Computed values

polar Pca2₁ ZrO2 containing Ca on 3.12% of cation sites together with compensating O-site vacancies on 1.56% of O sites ((001) film at +1% biaxial strain, one quasi-random Zr31CaO63 cell, single domain, axis 1 the long one and 3 along the polarization as counted from fluorite) was studied in GGA-PBEsol (remark: not checked against measurements), where its piezoelectric strain coefficient d33,f of a clamped thin film, normal to the film plane equals -4.90 pm/V.
Within r²SCAN, polar Pca2₁ ZrO2 containing Mg on 3.12% of cation sites together with compensating O-site vacancies on 1.56% of O sites ((111) film at 0% biaxial strain, one quasi-random Zr31MgO63 cell, single domain, axis 1 the long one and 3 along the polarization as counted from fluorite) (remark: not checked against measurements) is found to have a piezoelectric strain coefficient d33,f of a clamped thin film, normal to the film plane of -2.38 pm/V.
polar Pca2₁ ZrO2 containing Lu on 6.25% of cation sites together with compensating O-site vacancies on 1.56% of O sites ((001) film at +2% biaxial strain, one quasi-random Zr30Lu2O63 cell, single domain, axis 1 the long one and 3 along the polarization as counted from fluorite) was studied in r²SCAN+rVV10 (remark: not checked against measurements), where its piezoelectric strain coefficient d33,f of a clamped thin film, normal to the film plane equals -5.92 pm/V.
Within LDA, polar orthorhombic (Pca21) HfO2 with uncompensated vacancies on 1.56% of the O sites ((001) film at +2% biaxial strain, Hf32O63 cell, single domain, axis 1 the long one and 3 along the polarization as counted from fluorite) (remark: not checked against measurements) is found to have a piezoelectric strain coefficient d33,f of a clamped thin film, normal to the film plane of -6.21 pm/V.
Within r²SCAN+rVV10, polar orthorhombic (Pca21) HfO2 with La on 6.25% of the cation sites and compensating vacancies on 1.56% of the O sites ((001) film at +2% biaxial strain, one quasi-random Hf30La2O63 cell, single domain, axis 1 the long one and 3 along the polarization as counted from fluorite) (remark: not checked against measurements) is found to have a piezoelectric strain coefficient d33,f of a clamped thin film, normal to the film plane of -6.29 pm/V.
polar Pca2₁ ZrO2 with cation-site fractions of 9.38% Y and 9.38% V (stress-free, one quasi-random Zr26Y3V3O64 cell, single domain, axis 1 the long one and 3 along the polarization as counted from fluorite) was studied in LDA (remark: not checked against measurements; functionals disagree widely), where its effective piezoelectric coefficient d33,f of a clamped film along c equals -2.83 pm/V.
wurtzite AlN with Mg on 25% of the cation sites and Ta on 12.5% of the cation sites ((0001) film at +2% biaxial strain, one quasi-random Al30Mg12Ta6N48 cell, single domain) was studied in r²SCAN+rVV10 (remark: this method missed its lab check), where its piezoelectric strain coefficient d33,f of a clamped thin film, normal to the film plane equals 16.41 pm/V.
wurtzite Al0.67Sc0.33N with La on 16.7% of the cation sites ((0001) film at -2% biaxial strain, one quasi-random Al24Sc16La8N48 cell, single domain) was studied in GGA-PBEsol (remark: the same calculation in r2SCAN+rVV10 missed its lab check), where its piezoelectric strain coefficient d33,f of a clamped thin film, normal to the film plane equals 10.99 pm/V.
wurtzite-type AlN with zinc substituted on 16.7% and titanium on 16.7% of the cation sites ((0001) film at -2% biaxial strain, one quasi-random Al32Zn8Ti8N48 cell, single domain) was studied in LDA (remark: the same calculation in r2SCAN+rVV10 missed its lab check), where its piezoelectric strain coefficient d33,f of a clamped thin film, normal to the film plane equals 3.60 pm/V.
wurtzite AlN with Gd on 16.7% of the cation sites ((0001) film at -1% biaxial strain, one quasi-random Al40Gd8N48 cell, single domain) was studied in GGA-PBEsol (remark: the same calculation in r2SCAN+rVV10 missed its lab check), where its piezoelectric strain coefficient d33,f of a clamped thin film, normal to the film plane equals 5.05 pm/V.
Within r²SCAN, wurtzite-type AlN with magnesium substituted on 8.33% and hafnium on 8.33% of the cation sites ((0001) film at 0% biaxial strain, one quasi-random Al40Mg4Hf4N48 cell, single domain) (remark: the same calculation in r2SCAN+rVV10 missed its lab check) is found to have a piezoelectric strain coefficient d33,f of a clamped thin film, normal to the film plane of 6.07 pm/V.
polar orthorhombic (Pca21) Hf0.5Zr0.5O2 with Mg on 6.25% of the cation sites and compensating vacancies on 3.12% of the O sites ((001) film at -2% biaxial strain, one quasi-random Hf15Zr15Mg2O62 cell, single domain, axis 1 the long one and 3 along the polarization as counted from fluorite) was studied in r²SCAN (remark: not checked against measurements), where its piezoelectric strain coefficient d33,f of a clamped thin film, normal to the film plane equals 0.50 pm/V.
wurtzite-type AlN with zinc substituted on 8.33% and titanium on 8.33% of the cation sites ((0001) film at +1% biaxial strain, one quasi-random Al40Zn4Ti4N48 cell, single domain) was studied in GGA-PBEsol (remark: the same calculation in r2SCAN+rVV10 missed its lab check), where its piezoelectric strain coefficient d33,f of a clamped thin film, normal to the film plane equals 7.61 pm/V.
Within r²SCAN, wurtzite AlN with Zn on 16.7% of the cation sites and Si on 16.7% of the cation sites ((0001) film at -1% biaxial strain, one quasi-random Al32Zn8Si8N48 cell, single domain) (remark: the same calculation in r2SCAN+rVV10 missed its lab check) is found to have a piezoelectric strain coefficient d33,f of a clamped thin film, normal to the film plane of 2.38 pm/V.
Within r²SCAN, polar Pca2₁ Hf0.5Zr0.5O2 containing Ba on 6.25% of cation sites together with compensating O-site vacancies on 3.12% of O sites ((001) film at -2% biaxial strain, one quasi-random Hf15Zr15Ba2O62 cell, single domain, axis 1 the long one and 3 along the polarization as counted from fluorite) (remark: not checked against measurements; functionals disagree widely) is found to have a piezoelectric strain coefficient d33,f of a clamped thin film, normal to the film plane of -2.37 pm/V.
ZrO2:Ti (Pca2₁, Ti on 6.25% of cation sites) ((111) film at -3% biaxial strain, one quasi-random Zr30Ti2O64 cell, single domain, axis 1 the long one and 3 along the polarization as counted from fluorite) was studied in GGA-PBEsol (remark: not checked against measurements), where its piezoelectric strain coefficient d33,f of a clamped thin film, normal to the film plane equals -3.84 pm/V.
Within LDA, polar orthorhombic (Pca21) HfO2 with Al on 12.5% of the cation sites, Ti on 6.25% of the cation sites and compensating vacancies on 3.12% of the O sites (stress-free, one quasi-random Hf26Al4Ti2O62 cell, single domain, axis 1 the long one and 3 along the polarization as counted from fluorite) (remark: not checked against measurements) is found to have an effective piezoelectric coefficient d33,f of a clamped film along c of -8.65 pm/V.
the polar o-phase of Hf0.5Zr0.5O2 (Pca2₁) ((011) film at +1% biaxial strain, one quasi-random Hf16Zr16O64 cell, single domain, axis 1 the long one and 3 along the polarization as counted from fluorite) was studied in GGA-PBEsol (remark: not checked against measurements), where its piezoelectric strain coefficient d33,f of a clamped thin film, normal to the film plane equals -2.30 pm/V.
Within GGA-PBEsol, polar orthorhombic (Pca21) HfO2 with Ce on 12.5% of the cation sites ((001) film at 0% biaxial strain, one quasi-random Hf28Ce4O64 cell, single domain, axis 1 the long one and 3 along the polarization as counted from fluorite) (remark: not checked against measurements) is found to have a piezoelectric strain coefficient d33,f of a clamped thin film, normal to the film plane of -3.90 pm/V.
polar Pca2₁ HfO2 containing Mg on 9.38% of cation sites together with compensating O-site vacancies on 4.69% of O sites (stress-free, one quasi-random Hf29Mg3O61 cell, single domain, axis 1 the long one and 3 along the polarization as counted from fluorite) was studied in r²SCAN (remark: not checked against measurements; functionals disagree widely), where its effective piezoelectric coefficient d33,f of a clamped film along c equals -1.96 pm/V.
wurtzite GaN containing 8.33 at.% indium relative to total cations ((0001) film at +1% biaxial strain, one quasi-random Ga44In4N48 cell, single domain) was studied in LDA (remark: the same calculation in r2SCAN+rVV10 missed its lab check), where its piezoelectric strain coefficient d33,f of a clamped thin film, normal to the film plane equals 2.65 pm/V.
wurtzite GaN containing 8.33 at.% lutetium relative to total cations ((0001) film at +1% biaxial strain, one quasi-random Ga44Lu4N48 cell, single domain) was studied in LDA (remark: the same calculation in r2SCAN+rVV10 missed its lab check), where its piezoelectric strain coefficient d33,f of a clamped thin film, normal to the film plane equals 3.80 pm/V.
Within r²SCAN+rVV10, ZrO2:Si (Pca2₁, Si on 6.25% of cation sites) ((111) film at +1% biaxial strain, one quasi-random Zr30Si2O64 cell, single domain, axis 1 the long one and 3 along the polarization as counted from fluorite) (remark: not checked against measurements; the polar phase is strongly distorted) is found to have a piezoelectric strain coefficient d33,f of a clamped thin film, normal to the film plane of 0.41 pm/V.
polar Pca2₁ Hf0.5Zr0.5O2 with cation-site fractions of 6.25% La and 6.25% P (stress-free, one quasi-random Hf14Zr14La2P2O64 cell, single domain, axis 1 the long one and 3 along the polarization as counted from fluorite) was studied in r²SCAN (remark: not checked against measurements; the polar phase is strongly distorted; a more distorted form of the stress-free polar phase is lower; functionals disagree widely), where its effective piezoelectric coefficient d33,f of a clamped film along c equals -1.44 pm/V.
wurtzite-type AlN with magnesium substituted on 16.7% and titanium on 16.7% of the cation sites ((0001) film at -2% biaxial strain, one quasi-random Al32Mg8Ti8N48 cell, single domain) was studied in LDA (remark: the same calculation in r2SCAN+rVV10 missed its lab check), where its piezoelectric strain coefficient d33,f of a clamped thin film, normal to the film plane equals 4.90 pm/V.
ZrO2:Ce (Pca2₁, Ce on 6.25% of cation sites) ((001) film at -1% biaxial strain, one quasi-random Zr30Ce2O64 cell, single domain, axis 1 the long one and 3 along the polarization as counted from fluorite) was studied in GGA-PBEsol (remark: not checked against measurements), where its piezoelectric strain coefficient d33,f of a clamped thin film, normal to the film plane equals -3.61 pm/V.
polar Pca2₁ ZrO2 containing Zn on 3.12% of cation sites together with compensating O-site vacancies on 1.56% of O sites ((001) film at 0% biaxial strain, one quasi-random Zr31ZnO63 cell, single domain, axis 1 the long one and 3 along the polarization as counted from fluorite) was studied in GGA-PBEsol (remark: not checked against measurements), where its piezoelectric strain coefficient d33,f of a clamped thin film, normal to the film plane equals -3.98 pm/V.
polar Pca2₁ Hf0.5Zr0.5O2 containing La on 6.25% of cation sites together with compensating O-site vacancies on 1.56% of O sites ((001) film at +3% biaxial strain, one quasi-random Hf15Zr15La2O63 cell, single domain, axis 1 the long one and 3 along the polarization as counted from fluorite) was studied in r²SCAN+rVV10 (remark: not checked against measurements), where its piezoelectric strain coefficient d33,f of a clamped thin film, normal to the film plane equals -9.27 pm/V.
Within r²SCAN+rVV10, ZrO2:Ce (Pca2₁, Ce on 12.5% of cation sites) ((111) film at -2% biaxial strain, one quasi-random Zr28Ce4O64 cell, single domain, axis 1 the long one and 3 along the polarization as counted from fluorite) (remark: not checked against measurements) is found to have a piezoelectric strain coefficient d33,f of a clamped thin film, normal to the film plane of -4.89 pm/V.
wurtzite AlN containing 27.1 at.% scandium relative to total cations ((0001) film at 0% biaxial strain, one quasi-random Al35Sc13N48 cell, single domain) was studied in LDA (remark: not checked against measurements), where its piezoelectric strain coefficient d33,f of a clamped thin film, normal to the film plane equals 11.24 pm/V.
polar Pca2₁ Hf0.5Zr0.5O2 containing Mg on 3.12% of cation sites together with compensating O-site vacancies on 1.56% of O sites ((001) film at -2% biaxial strain, one quasi-random Zr16Hf15MgO63 cell, single domain, axis 1 the long one and 3 along the polarization as counted from fluorite) was studied in GGA-PBEsol (remark: not checked against measurements; functionals disagree widely), where its piezoelectric strain coefficient d33,f of a clamped thin film, normal to the film plane equals -1.47 pm/V.
Within r²SCAN, wurtzite-type GaN with zinc substituted on 16.7% and zirconium on 16.7% of the cation sites ((0001) film at -2% biaxial strain, one quasi-random Ga32Zn8Zr8N48 cell, single domain) (remark: the same calculation in r2SCAN+rVV10 missed its lab check) is found to have a piezoelectric strain coefficient d33,f of a clamped thin film, normal to the film plane of 3.52 pm/V.